Calculated properties

Crystal & Space group & Functional & Magnetic moment [μB/atom] & experiment \\
\hline
Ba$_2$CaCu$_2$Si$_2$ & Immm & r2SCAN+rVV10 & 0.00 & - \\
LaB$_2$C$_2$ & P4/mbm & r²SCAN & 0.00 & - \\
NaLi$_5$Zn$_6$V$_5$SbO$_{24}$ & P1 & PBEsol & 0.00 & - \\
NaMo$_2$O$_4$F$_5$ & C2 & HSE06+D3 & 0.00 & - \\
Cu3VO4 & I-42m & r²SCAN & 0.00 & - \\
Rb$_2$CaSnO$_4$ & I$\bar{4}$ & r2SCAN+rVV10 & 0.00 & - \\
Ba$_6$Pt$_5$Te$_{16}$ & C2/m & r²SCAN & 0.00 & - \\
Ca2Cd2ZrSi3O12 & I41/acd & r²SCAN & 0.00 & - \\
ZnO & F$\bar{4}$3m & r²SCAN & 0.00 & ZnO (P63mc): saturation moment per atom 0.0045 μB (298 K, defect-induced magnetism, 480 nm thick film, maximum versus thickness; bulk is diamagnetic, SQUID magnetometry) \\
ZrSn$_3$O$_8$ & P2$_1$2$_1$2 & r²SCAN & 0.00 & - \\
Ba$_2$SnP$_2$Te & Pnma & r2SCAN+rVV10 & 0.00 & - \\
K$_5$Bi$_5$Te$_4$S$_6$ & P$\bar{1}$ & r2SCAN+rVV10 & 0.00 & - \\
La4FeIr5 & C2/m & PBEsol & 0.00 & - \\
Ta$_2$CuN & P6$_3$/mmc & r²SCAN & 0.00 & - \\
ScNi$_4$As$_2$ & P4$_2$/mnm & r²SCAN & 0.00 & - \\
BiTa$_3$Sb$_2$O$_{12}$ & C2/c & r²SCAN & 0.00 & - \\